Computed values

r²SCAN on HSE06 geometries gives substitutional calcium on the hafnium site in monoclinic HfO₂ [P2₁/c] (charge -1, spin 1/2, about C1 symmetry, nucleus: Hf with 7 O at 2.05 to 2.24 Å, 3.84 Å from the atom with the most spin) (remark: this charge is never the stable one; the isotropic part lacks core polarization) an isotropic hyperfine coupling constant of ¹⁷⁷Hf of -3.67 MHz and a ¹⁷⁷Hf dipolar HFC A_dip (A∥ = A_iso + 2A_dip) of -0.05 MHz.
HSE06 gives substitutional rhodium on the hafnium site in ordered Hf₀.₅Zr₀.₅O₂ [Pc] (polar orthorhombic phase, Hf and Zr in alternate (001) planes, charge +1, spin 1, about C1 symmetry, nucleus: Hf with 7 O at 2.02 to 2.40 Å, 3.43 Å from the atom with the most spin) (remark: hardly checked against measurements for such a metal; the isotropic part lacks core polarization) an isotropic hyperfine coupling constant of ¹⁷⁷Hf of 3.29 MHz and a ¹⁷⁷Hf dipolar HFC A_dip (A∥ = A_iso + 2A_dip) of 0.55 MHz.